DFT results

Compound	Symmetry	Case	Theory	Remark	Result
hydroxyl-terminated α-Al$_2$O$_3$(0001) at a bridging OH coverage of 15.3 nm⁻²	-	O atom (in C6H15O3Si; bonded to C and Si; accepting an H bond from O; one of 3 alike) of the adsorbed product of the step O-H* + Si(OEt)4 → O-Si(OEt)3* + EtOH, coverage 0.73 per nm²	PBEsol ΔSCF on r²SCAN+rVV10 geometries	its lab check passed, but had no case like this; the product may have lower forms	O 1s BE (vs. E$_{vac}$ of the adsorbate-free surface, one-point calibration to experiment) 536.93 eV; XPS chemical shift of O 1s from the substrate component 2.59 eV
gaseous Sn(NH2)	-	name: amidotin	B2GP-PLYP-D3(BJ)//ωB97X-D3(BJ)	not checked against measurements	ionization energy without geometry relaxation 6.58 eV; adiabatic IP 6.56 eV; EA_v 0.32 eV; AEA 0.51 eV; vertical detachment energy (VDE) of the anion 0.71 eV
monoclinic HfO$_2$ (P21/c) alloyed with In and Ta at 3.12% and 3.12% of the metal sites, respectively	-	stress-free, one quasi-random Hf30InTaO64 cell	r²SCAN+rVV10	-	In effective coordination number 6.6; mean bond length around In 2.189 Å; Hf effective coordination number 6.7; mean bond length around Hf 2.125 Å; Ta effective coordination number 6.6; mean bond length around Ta 2.043 Å
sinoite (Si$_2$N$_2$O)	-	F dopant on an O site complexed with an O-site vacancy, charge -1, atom: N with 3 Si at 1.72 to 1.93 Å, 2.6 Å from the defect	r²SCAN	-	QTAIM atomic charge of N in the ground state -2.26 e; Bader charge difference Δq of N (defective minus pristine crystal) 0.05 e
Si(100)-(2×1), with one H on each dimer atom, carrying the product of Si-H* + RuCpEt(CO)2 → Si-RuEt(CO)2* + CpH	-	reaction RuEt(CO)2* + H2 → RuH(CO)2* + C2H6 (with further changes of bonds), 1.18 nm² cell	optB88-vdW//r²SCAN+rVV10	not checked against measurements; a lower path may exist; includes a rearrangement of the surface	E$_{TS}$ − E$_{IS}$, with the adsorbed state as initial state (IS) 0.82 eV
2H-WS2	P63/mmc	C on S's site next to a vacancy of W, 2H polytype, at the measured lattice, charge 0	r²SCAN	-	Bader charge of one S atom 4.4 Å from the defect center -0.67 e; Bader charge of one S atom 4.7 Å from the defect center -0.70 e
ZnO	-	vanadium dopant on a Zn site	DD-RSH-CAM	-	shortest V–O bond length, q = +3 1.69 Å; V displacement from the ideal lattice site, charge state +3 0.01 Å; shortest V–O bond length, q = +2 1.78 Å; V displacement from the ideal lattice site, charge state +2 0.02 Å; shortest V–O bond length, q = +1 1.90 Å; V displacement from the ideal lattice site, charge state +1 0.02 Å
gas-phase reaction MgCp(SiMe3) → MgCp + SiMe3	-	-	a collision-limit estimate on r²SCAN-D4//PBE0-D3(BJ)	not checked against measurements	log10 of an upper bound on the high-pressure rate constant in s⁻¹ at 200 °C -6.4; log10 of an upper bound on the high-pressure rate constant in s⁻¹ at 300 °C -2.2; log10 of an upper bound on the high-pressure rate constant in s⁻¹ at 400 °C 0.8
otherwise H-covered 4H-SiC(11-20)	-	reaction H(g) + CH3* → CH4(g) (abstraction by a radical) at a surface Si atom, a neighbouring C bears H, 1.07 nm² cell	r²SCAN+rVV10	-	zero-point vibrational energy (ZPVE) correction to the reaction energy between separated reactants and separated products 0.19 eV
gaseous Mo(CO)(N2)⁻	-	quartet, anion of: carbonyl(dinitrogen)molybdenum	ωB97X-D3(BJ)	a ground state's spin is unsure	Mo–C distance 1.963 Å; center-to-ligand Mo-N separation 2.042 Å; θ(C–Mo–N) 180 deg
the aqueous cleavage of the Si-N bond of Si(NH2)2F-NHSiH3 (a cluster model of silicon nitride) by acetic acid	-	3 further explicit waters, etchant at 1 mol/L, associative path	ωB97M-V/SMD//B3LYP-D4	this method missed its lab check; in ωB97M-V/SMD it lies below a neighboring minimum, so is no barrier from that side	G(TS2) − G(separated reactants) for H transfer at 25 °C -3.1 kJ/mol; ΔG (separated reactants → TS5, H transfer, T = 25 °C) -7.9 kJ/mol
aqueous cleavage of the Ga-N bond of [Ga(OH)3-NH2]⁻ (a cluster model of GaN in an alkali) by H2O2 (keeping its O-O bond)	-	3 further explicit waters, etchant at 1 mol/L, a path on which the metal first binds the new group	ωB97M-V/SMD//B3LYP-D4	this method missed its lab check; the metal has fewer neighbors than in many solids, so may react far more easily than its film; the metal may hold too few waters; ωB97M-V's barriers on metals are below measured ones	ΔE‡_elec(gas) contribution to ΔG‡ (25 °C) 80.9 kJ/mol; ΔΔG‡_solv (continuum model, 25 °C) -50.5 kJ/mol; vibrational zero-point term in the activation Gibbs energy at T = 25 °C -1.4 kJ/mol; thermal contribution to the activation enthalpy (excluding zero-point energy) at 25 °C -2.0 kJ/mol; activation entropy term −TΔS‡ at 25 °C 3.9 kJ/mol